Computed values

formula, symmetry, case, theory, result
m-zirconium dioxide, -, "oxygen divacancy (V(O)–V(O)), charge +1, spin 1/2, on the O site with 4 Zr at a mean 2.21 Å and the O site with 3 Zr at a mean 2.09 Å, about C1 symmetry, nucleus: Zr with 5 O at 2.03 to 2.23 Å, 3.47 Å from the atom with the most spin", HSE06, N↑ − N↓ in the atom's Voronoi cell 0.213 electrons; atomic s spin population ρs (PAW sphere) 0.013 electrons; atomic p spin population ρp (PAW sphere) 0.005 electrons; d-projected spin magnetization within the atom's PAW sphere 0.085 electrons; f-electron spin density integrated over the atomic PAW sphere 0.001 electrons
monoclinic hafnia, "P21/c, No. 14", "substitutional Cr impurity at the Hf site (Cr(Hf)), charge -1, spin 3/2, about C1 symmetry, nucleus: O with 1 Cr at 1.92 Å and 2 Hf at 2.02 to 2.11 Å, 1.92 Å from the atom with the most spin", DD-PBE0 on HSE06 geometries, ¹⁷O isotropic hyperfine coupling constant 3.42 MHz; anisotropic ¹⁷O hyperfine coupling constant b (A∥ = a + 2b) 1.82 MHz; oxygen-17 quadrupole coupling constant (QCC) -2.15 MHz; N↑ − N↓ in the atom's Voronoi cell 0.026 electrons